Calculated properties

Compound, Case, Functional, Remark, Result
a free-standing (011) film of 5 cation layers cut from polar orthorhombic (Pmn21) HfO2, "indexed on a 3.4 × 5.1 × 3.8 Å cell, with 2 H2O taken up on each face per 43 Å² cell, faces named by its polarization as cut", r²SCAN+rVV10, "not checked against measurements; the film left that phase as it relaxed, and what it became depends on the search", "excess energy per surface area (mean of both faces, relative to the crystal and free H2O at 0 K) 0.050 J/m²; energy relative to the bulk monoclinic (P21/c) phase and free H2O at 0 K 123.5 meV per cation"
freestanding (001)-oriented tetragonal Hf0.5Zr0.5O2 (P42/nmc) thin film with a thickness of 8 cation layers, "indexed on a 3.6 × 3.6 × 5.2 Å cell, Hf and Zr in alternate planes, in-plane lattice relaxed, with areas as cut, bare", r²SCAN+rVV10, "not checked against measurements; the film left that phase as it relaxed, and what it became depends on the search", "excess energy per surface area (mean of both faces, relative to the crystal) 1.230 J/m²; energy relative to the bulk monoclinic (P21/c) phase 340.5 meV per cation; magnitude of the difference between its faces' vacuum levels 0.01 eV"